First-principles data

According to r2SCAN, CrNiGe (space group Cmcm, No. 63) has a D(E) averaged from about 0.4 eV below to about 0.4 eV above EF of 0.498 states/eV per atom and a largest local spin magnetic moment μ_spin of 3.127 μB.

At the MVS level, ordered GeSn₀.₅Si₀.₅C₃ (space group Cm, No. 8) shows a theoretical energy gap of 0.00 eV.

According to OFR2, V_Mg⁰ in Mg₂HfIn (space group P4/mmm, No. 123) (relative to the pure elements, supercell of 32 atoms) (remark: doubtful: it includes the strain energy of another functional's geometry) has a formation enthalpy of 1.58 eV.

According to HSE06, HfSc₂Ru₄In (space group C2/m, No. 12) has a theoretical energy gap of 0.00 eV.

At the PBEsol+DMFT level, SrCoAsO₆ (space group P312, No. 149) shows a largest local d moment surviving at long times in the paramagnet of 1.855 μB and a max. d-shell μ_inst of 2.242 μB.

At the vdW-DF level, V_Bi⁰ in Zr₁₀Ga₃Bi₃ (space group P-62m, No. 189) (calculated in a cell of 32 atoms) shows a D(E) averaged from about 0.4 eV below to about 0.4 eV above EF of 0.807 states/eV per atom.

According to HISS, the (001) surface of calcium metavanadate (CaV₂O₆) (space group C2/c, No. 15) (film 5.6 angstroms in thickness) has a theoretical energy gap of 5.27 eV.

According to MVS, SrScPd₂Al (space group I-4m2, No. 119) has a D(E) averaged from about 0.4 eV below to about 0.4 eV above EF of 0.679 states/eV per atom.

According to PBEsol, W_Mo in MoCuAl₄ (space group P4/mmm, No. 123) (sublattice concentration 1/4) has a substitution energy of 0.52 eV.

According to MS0, Al_N in copper(I) tetracyanoborate (CuBC₄N₄) (space group P-43m, No. 215) (sublattice concentration 1/16) (remark: doubtful) has a theoretical maximum bandgap in the neighbourhood of the Fermi energy of 1.589 eV.

According to CHGNet 0.3.0 (machine-learned potential), Co₃PtNi₃ (space group P6₃/m, No. 176) has an average volume per atom of 11.6 Å³ per atom.

According to PBEsol, a neutral Ag interstitial in LaAgGa2Al (space group I-4m2) (25-atom cell) has a D(E) averaged from about 0.4 eV below to about 0.4 eV above EF of 0.271 states/eV per atom.

At the EAM (force field) level, Co5Cu2 (space group Immm) shows an average volume per atom of 11.3 Å³ per atom.

According to r2SCAN, the (010) surface of In2Ga3AsSb4 (space group Imm2) (8.8 Å film) has a conduction band minimum below the vacuum level of 4.18 eV.

According to HSE06, WNi₂Si₃ (space group Pmc2₁, No. 26) has a D(E) averaged from about 0.4 eV below to about 0.4 eV above EF of 0.159 states/eV per atom.

According to PBEsol, La₃Te₂S(11-20) (space group P-3m1, No. 164) (film 8.6 angstroms in thickness) has a surface energy per unit area of 0.87 J/m^2.

According to PBEsol, La₂ScGe₂(100) (space group P4/mbm, No. 127) (film 7.5 angstroms in thickness) has a surface energy per unit area of 1.35 J/m^2.

According to optB86b-vdW, the (100) surface of La2Ni2Sn (space group P4/mbm) (11.2 Å film) has a workfunction of 2.72 eV.

According to HSE06, the (010) surface of GaAl4PAs4 (space group Cm) (4.0 Å film) has a mean nearest-neighbour (NN) spacing of 2.356 Å, a slab thickness between the outermost nuclei of 2.603 Å and a shortest interatomic distance of 2.286 Å.

At the r2SCAN+SOC level, HfNb₄N₅(100) (space group I4/m, No. 87) (film 7.0 angstroms in thickness) shows a workfunction of 3.11 eV.

At the HSE06 level, a neutral Zr vacancy in Zr3Ta2Ge3 (space group P63/mcm) (32-atom cell) shows a D(E) averaged from about 0.4 eV below to about 0.4 eV above EF of 0.371 states/eV per atom.

According to MS-B86bl, Cu_Ir in IrPt (space group P4/nmm, No. 129) (sublattice concentration 1/16) (remark: doubtful: it includes the strain energy of another functional's geometry) has a substitution energy of 0.09 eV.

At the PBEsol level, BaCu₂In(10-10) (space group P6₃/mmc, No. 194) (film 11.7 angstroms in thickness) shows a workfunction of 2.88 eV.

At the MS-B86bl level, a neutral O vacancy (2-fold site) in RbNaTa2O6 (space group P4/mmm) (30-atom cell, from the pure elements) (remark: doubtful: it includes the strain energy of another functional's geometry) shows a formation enthalpy of 5.61 eV.

According to HSE06, Al_Ti in Ti₂Ag (space group I4/mmm, No. 139) (sublattice concentration 1/18) has a substitution energy of -0.53 eV.

At the LDA level, the (110) surface of HfZrRuCo (space group F-43m) (6.7 Å film) shows a net magnetization of 0.00 Bohr magnetons per atom.

At the r2SCAN level, La4GaSb (space group C2/c) shows an a of 9.039 Å, a unit-cell edge length b of 14.42 Å, a cell length c of 6.314 Å, a mass per unit volume of 6.553 g cm⁻³, a mean nearest-neighbour (NN) spacing of 3.208 Å and a lattice parameter β (conventional cell) of 113.0 deg.

At the GAM level, Ni₈PtSi₃ (space group P-1, No. 2) (middle dopant pair) shows a D(E) averaged from about 0.4 eV below to about 0.4 eV above EF of 0.712 states/eV per atom.

At the HSE06+D3(BJ) level, Hf_Ta (site 1 of 2) in 4Hc-tantalum diselenide (space group P6₃mc, No. 186) (sublattice concentration 1/16) (remark: doubtful: it includes the strain energy of another functional's geometry) shows a substitution energy of -1.20 eV.

According to PBEsol, Ta4PdIr11 (space group Ama2) (far pair) (remark: doubtful) has a pair association energy (negative favors association) of 0.031 eV.

At the HSE06 level, Rb₅AuO₂Te (space group P4/mmm, No. 123) shows a mass per unit volume of 4.221 g cm⁻³, a mean nearest-neighbour (NN) spacing of 2.664 Å, an a of 5.685 Å, a cell length c of 9.542 Å and a mean separation ⟨d⟩ between rubidium and its 2 closest neighbors of 2.839 Å.

At the PBEsol+DMFT level, La₂RuIrP₂O₂ (space group P-4m2, No. 115) shows a largest local d moment surviving at long times in the paramagnet of 0.047 μB and a max. d-shell μ_inst of 1.443 μB.